First-principles data

[LAK ΔSCF on r2SCAN geometries] a-In–Ga–Zn–O with cation ratio In:Ga:Zn = 1:2:1, O atom (neighbours Ga at 1.82 Å (which has 4 O), In at 2.12 Å (6 O), In at 2.19 Å (5 O)), quenched structure 8, no defects (remark: not checked against measurements; a learned potential made the glass): core-level O 1s binding-energy shift (relative to its element's mean in the defect-free film) = -0.52 eV
[HSE06 ΔSCF] SiO2 on (110) silicon, O atom (bonded to 2 Si at 1.60 to 1.72 Å with an angle of 138°; 3.4 Å from the defect's centre; 0.1 Å into the amorphous SiO2 from the interface) at interstitial H (charge -1; 2.6 Å into the Si from the interface) in a stack (remark: atoms' shifts narrowly missed their lab check; one small model of the interface): core-level O 1s binding-energy shift (relative to the mean line inside the amorphous SiO2 without the defect) = -2.33 eV
[HSE06 ΔSCF on r2SCAN+rVV10 geometries] hydroxylated α-Al2O3(0001) termination with 15.3 μ-OH/nm², O atom (in C4H10AlO; bonded to C and Al; accepting an H bond from O) of the adsorbed product of the step O-AlEt2* + H2O2 → O-AlEt(OEt)* + H2O (earlier: AlEt3 monomer binds at O-H and loses Et as C2H6), adsorbed at a surface density of 0.73 × 10¹⁴ per cm² (remark: not checked against measurements; the product may have lower forms): core-level O 1s binding-energy shift (relative to O bonded to H and O in gaseous H2O2) = -5.73 eV
[r2SCAN ΔSCF on HSE06 geometries] amorphous Al2O3 capped with amorphous ZrO2, O atom (bonded to 3 Zr at 1.99 to 2.64 Å; 1.6 Å from the defect's centre; 3.4 Å into the amorphous ZrO2 from the interface) at an O vacancy (charge +2; 4.2 Å into the amorphous ZrO2 from the interface) in a stack (remark: atoms' shifts narrowly missed their lab check; one small model of the interface; includes a wider rearrangement of the stack; atoms move off their sites): core-level O 1s binding-energy shift (relative to the same atom without the defect) = 0.15 eV